Y3Sc2Mg (space group P4/mmm) / r2SCAN / ⟨ε2^inter⟩ (800–2500 nm) 33